r2SCAN run on Co2Ni2Ir (No. 12) finished: permittivity at 633 nm (ε1) = -9.7, permittivity at 633 nm (ε2) = 27
r2SCAN+rVV10 shifted to the HSE06 gap run on C6H12O6 (No. 2) finished: refractive index at long wavelengths = 1.58, electronic permittivity = 2.50, refractive index at 589 nm = 1.59, birefringence at long wavelengths = 0.029, birefringence at 589 nm = 0.029, Abbe number = 80
r2SCAN run on PZT 50/50 (Pb2ZrTiO6) (No. 6) finished: calculated band gap = 2.76 eV
r2SCAN+U run on Ca2FeAl2HSi4BO16 (No. 2) finished: elastic constant (C45) = 2.5 GPa, elastic constant (C46) = 8.6 GPa, elastic constant (C56) = 7.7 GPa
r2SCAN run on Nb2Rh3Pd3 (Pmmm) finished: electrons per atom (filled shells, Nb 4d) = 4.0, band centre from the Fermi level (filled shells, Nb 4d) = -3.34 eV, electrons per atom (filled shells, Rh 4d) = 8.3, band centre from the Fermi level (filled shells, Rh 4d) = -2.81 eV, electrons per atom (filled shells, Pd 4d) = 9.2, band centre from the Fermi level (filled shells, Pd 4d) = -3.61 eV
r2SCAN+rVV10 run on Li2PbTiCl8 (P-1) finished: energy of formation = -1.81 eV per atom
r2SCAN run on Hf4AuC2As (No. 187) finished: plasma frequency = 3.53 eV, rms Fermi velocity = 4.30 ×10⁵ m/s, resistivity times mean free path = 18.4 ×10⁻¹⁶ Ω m², lowest plasma frequency = 1.21 eV, highest plasma frequency = 4.24 eV, resistivity times mean free path along best axis = 12.9 ×10⁻¹⁶ Ω m²
r2SCAN run on Co5As2 (P63cm) finished: nearest neighbours (Co–As) = 2.28 Å
r2SCAN run on SrAuGa3 (No. 107) finished: unscreened plasma energy of free electrons = 5.93 eV, least unscreened plasma energy over polarisations = 5.37 eV, lowest plasmon = 12.68 eV, plasmonic quality −ε1/ε2 at 633 nm = 0.87, sunlight absorbed by an opaque piece = 35 %, daylight through a 10 nm film = 33 %
r2SCAN run on FrEuO2 (No. 194) finished: electron mass (in the ab plane) = 4.0 m_e, electron mass (along c) = 4.5 m_e
r2SCAN run on ScHf5C6 (No. 12) finished: states at the Fermi level per eV per atom of its element (Sc 3d) = 0.14, states at the Fermi level per eV per atom of its element (Hf 5d) = 0.11, states at the Fermi level per eV per atom of its element (C 2p) = 0.32
r2SCAN run on Mn2NbGa (No. 123) finished: volume = 14.8 Å³ per atom
r2SCAN run on Na3Eu(PO4)2 (C2/m) finished: electron density of states mass = 17 m_e, effective density of conduction states at 300 K = 1.7e+21 per cm³, distance to the next conduction band of its spin = 3.87 eV, hole mass = 6.8 m_e, hole density of states mass = 8.5 m_e, effective density of valence states at 300 K = 6.3e+20 per cm³
r2SCAN run on PtRhO2 (No. 166) finished: width of hyperbolic range = 0.75 eV, mean interband ε2 from 800 to 2500 nm = 6.2
HSE06 run on BaNiScTe3 (C2/m) finished: calculated least direct gap = 0.70 eV
r2SCAN run on BaLaScO4 (I4mm) finished: nearest neighbours (Sc–O) = 2.05 Å, nearest neighbours (La–O) = 2.37 Å, nearest neighbours (Ba–O) = 2.46 Å
HSE06 run on ZnMoF5 (No. 15) finished: calculated band gap = 3.91 eV
r2SCAN+rVV10 run on Ba2BeNpS5 (No. 36) finished: mean electron mass = 8.80 electron masses
r2SCAN run on BaGaNpO6 (No. 149) finished: electron mass (in the ab plane) = 43 m_e, electron mass (along c) = 34 m_e
r2SCAN run on TlNi2S2 (No. 139) finished: mean Bader basin volume (Tl) = 26.7 Å³, mean Bader basin volume (Ni) = 11.3 Å³, mean Bader basin volume (S) = 21.3 Å³
r2SCAN+U+rVV10 run on vanadium tetrachloride (VCl4) (No. 2) finished: gap slope with pressure = -97.7 meV/GPa, calculated gap slope with log volume = 0.84 eV, calculated least direct gap slope with log volume = 0.69 eV, log moment slope with log volume = 0.00, hydrostatic bulk modulus = 8.6 GPa
r2SCAN+rVV10 run on CsAmS2 (No. 166) finished: sizes of spin moments (with spin-orbit coupling, Am) = 5.67 μB, net spin moment (with spin-orbit coupling) = 5.84 μB per formula unit
r2SCAN run on Ti2Ni2Ga (No. 136) finished: electrons per atom (filled shells, Ti 3d) = 2.9, band centre from the Fermi level (filled shells, Ti 3d) = -2.05 eV, electrons per atom (filled shells, Ni 3d) = 8.8, band centre from the Fermi level (filled shells, Ni 3d) = -2.43 eV, electrons per atom (filled shells, Ga 4s) = 1.2, band centre from the Fermi level (filled shells, Ga 4s) = -6.93 eV
HSE06 run on Sr2HgO2Br2 (No. 12) finished: calculated band gap = 4.59 eV